Calculated properties

optB88-vdW run on C14H20MnN2S10 (#2) (remark: doubtful) finished: effective mass of electrons = 2.84 m_e
HSE06+D3(BJ) run on SbPOCl8 (#62), at 1.5 GPa finished: calculated E_g = 3.37 eV
PBEsol run on ordered BaW0.5Mo0.5O3 (#225), at 10 GPa finished: atomic volume = 12.4 Å3/atom
PBEsol run on TiNb2N3 (#71), -3% biaxial strain in the (100) plane finished: calculated E_g = 0.00 eV